Computed values

DFT-PBEsol predicts that the LaCuIn2 (001) surface (Cmcm, no. 63) (10.9 Å slab) has a workfunction of 4.01 eV.